Simulation summary

According to r²SCAN+rVV10, the point defect Zn_Cu in K2CuNbS4 in No. 70 (1 in 4) has a substitutional energy of 0.86 eV.